Computed values

Ni$_{3}$PtCo$_{2}$(010) surface (space group Amm2, No. 38), 7.7 Å slab / DFT-PBEsol / net spin moment: 1.00 μB per atom
CaF2 (space group Fm-3m), (311) surface, 11.4 Å film / DFT-PBEsol / ionization potential: 7.31 eV; vs lab value: CaF2 (Fm-3m): ionisation energy 11.96 eV (printed as work function, counted from valence band top)
NiCu$_{3}$Ca$_{2}$As$_{4}$ (space group P$\bar{4}$m2, No. 115) / DFT-PBEsol / N(E) within ~0.4 eV of E$_{F}$: 0.401 states/eV per atom
ZnAuYLa (space group P4mm, No. 99) / vdW-DF2 / N(E) within ~0.4 eV of E$_{F}$: 0.926 states/eV per atom
In2HgTe2 (space group P-1), Cd substituting for In (next to 2 Hg and 4 Te), 1 in 12 / SG4 (remark: doubtful: it includes the strain energy of another functional's geometry) / substitution energy: 0.05 eV
Ag$_{2}$Sc$_{6}$CdMg$_{3}$ (space group I4mm, No. 107) / MACE-MPA-0 (machine-learned potential) / atomic volume: 22.0 A^3/atom
Ca$_{10}$N$_{4}$Se$_{3}$S (space group P1, No. 1) / r2SCAN+D4 / electron band mass: 0.35 mₑ
TaTiGe (space group P31m, No. 157), point defect $\mathrm{Nb_{Ti}}$, 1 out of 9 / BEEF-vdW / substitution energy: 0.77 eV
Ni$_{3}$Pt$_{2}$Co (space group Cm, No. 8) / DFT-r2SCAN / net spin moment: 0.84 μB per atom
Co$_{3}$TaTi$_{2}$ (space group P4/mmm, No. 123), point defect $\mathrm{Mg_{Ti}}$, 1 out of 8 / DFT-PBEsol / N(E) within ~0.4 eV of E$_{F}$: 0.888 states/eV per atom
NbMoS2Se2, Te substituting for S (next to 1 Mo and 2 Nb) in a sheet, 1 in 12 / DFT-r2SCAN / N(E) within ~0.4 eV of E$_{F}$: 0.467 states/eV per atom
Hf4AuS8 (space group F-43m), (001) surface, 15.6 Å film / WC / N(E) within ~0.2 eV of E$_{F}$: 0.296 states/eV per atom
TlK$_{2}$PO$_{4}$(100) surface (space group Imm2, No. 44), 14.2 Å slab / SCAN+rVV10 / electron affinity (EA): 2.73 eV
TiCuGe(010) surface (space group Pnma, No. 62), 3.8 Å slab / DFT-HSE06 / workfunction: 4.16 eV
SnPtLa (space group P31m, No. 157), point defect $\mathrm{Al_{Sn}}$, 1 out of 9 / DFT-HSE06 / substitution energy: -0.05 eV
SrPd2In (space group R-3m) / DFT-r2SCAN (remark: doubtful) / ⟨v$_{F}$⟩: 6.991 10⁵ m/s
B2 GaRh(110) surface, 10.6 Å slab / DFT-PBEsol / N(E) within ~0.2 eV of E$_{F}$: 0.368 states/eV per atom
Ni$_{2}$TiSi$_{2}$ (space group I4/mmm, No. 139) / DFT-PBEsol / C$_{33}$: 310.9 GPa / C$_{44}$: 76.85 GPa / Poisson's ratio ν$_{H}$ in the Hill approximation: 0.333
Zr2TiMnS6 (space group R3), neutral Mn-on-Zr antisite (site 1 of 2), 30-atom cell / DFT-PBEsol / N(E) within ~0.4 eV of E$_{F}$: 0.507 states/eV per atom / DOS spin polarization near E$_{F}$: -16.33 % / total spin moment per cell: 15.7 Bohr magnetons / maximum site-projected spin moment: 3.766 Bohr magnetons
L10 RhV(110) surface, 9.5 Å slab / DFT-PBEsol / N(E) within ~0.2 eV of E$_{F}$: 1.136 states/eV per atom
AgAuCl4, neutral Cl vacancy (1-fold site) in a sheet, 36-atom cell, from the pure elements / DFT-PBEsol (remark: doubtful: a label or description may not fit the structure that was computed) / formation energy: 1.57 eV
CuAg$_{9}$ (space group P2/m, No. 10) / EAM (force field) / G$_{Hill}$: 32.35 GPa / polycrystalline Young's modulus (Hill): 88.36 GPa / Poisson's ratio ν$_{H}$ in the Hill approximation: 0.365 / isotropic aggregate V$_{P}$: 3.849 km s⁻¹ / transverse sound velocity v$_{t}$ of the polycrystalline aggregate: 1.772 km s⁻¹ / Debye temperature from elastic wave velocities: 232.7 K
Zn$_{8}$Cu(110) surface (space group I4/mmm, No. 139), 11.4 Å slab / DFT-HSE06 (remark: doubtful: it includes the strain energy of another functional's geometry) / surface energy σ: 0.97 J/m^2
CdCu$_{2}$SiS$_{2}$Se$_{2}$ (space group C2, No. 5), point defect $\mathrm{Bi_{Cd}}$, 1 out of 4 / r2SCAN+D3(BJ)-ATM (remark: doubtful: the moment doesn't fit the electron count, so bands are partly filled on this k-mesh) / total spin moment per cell: 0.778 Bohr magnetons / maximum site-projected spin moment: 0.240 Bohr magnetons